First-principles data

According to r²SCAN+rVV10 with HSE06 band edges, a N-on-Te substitution (NTe) in GeNb₂Te₄ (space group P2₁/c) (Wyckoff position 4e (0.37, 0.74, 0.12), at the chemical potential limit most favorable to the defect) has a formation energy in the +1 charge state with the Fermi level at the valence band maximum of 2.83 eV, a formation energy in the 0 charge state with the Fermi level at the valence band maximum of 2.72 eV and a formation energy in the -1 charge state with the Fermi level at the valence band maximum of 2.91 eV.

At the r²SCAN with HSE06 band edges level, O vacancy in β-TaON (space group P21/c) (remark: further charges may be stable) shows a ZPL (h⁺ capture at q = +1) of 2.23 eV, a lattice reorganization energy λ (h⁺ capture, initial q = +1) of 0.66 eV, an average vibrational quantum for hole capture by a center of charge +1 of 49 meV, a lower-bound estimate of the Huang–Rhys parameter S for hole trapping in charge state +1 of 13.3, a classical hole capture barrier from the configuration coordinate diagram (initial charge +1) of 0.94 eV and an E_em (radiative h⁺ capture, initial charge +1) of 1.57 eV.